Computed values

## rubidium chromium vanadium chloride RbCrVCl6, (11-20)-oriented film, around 9 angstroms thick, outermost chlorine swapped out for fluorine
HSE06 results
remark: doubtful: the cells may differ in a second way, such as a distortion that only some of them made, so their differences needn't come from the stated change
electron affinity: 4.23 eV

## AlO3Si(10-10) surface in P-31m, trigonal, d_slab = 16.4 Å
HSE06 results
electron affinity: 1.60 eV

## hafnium zirconium titanium selenide Hf3ZrTiSe10 in Cm, monoclinic, isolated sheet, number of layers: 1
r2SCAN+D3(BJ) results
electron affinity: 5.33 eV

## yttrium hafnium oxide Y2HfO5 in Cmcm, orthorhombic, (001) face, d_slab = 10.8 Å
PBEsol results
electron affinity: 1.29 eV

## SSb2SeTe in Cm, monoclinic, isolated sheet, 2L
HSE06+D3 results
remark: doubtful
electron affinity: 5.12 eV

## AcOPZn(100) surface in P4/nmm, tetragonal, d_slab = 14.3 Å
r2SCAN+D3(BJ) results
electron affinity: 2.57 eV

## HITeZr, Se at the Te position in a sheet, 1/9 substitution
r2SCAN results
remark: doubtful
electron affinity: 2.76 eV

## gallium aluminum phosphide Ga2Al3P5 in R3m, rhombohedral, (11-20) face, d_slab = 3.9 Å
HSE06 results
electron affinity: 3.49 eV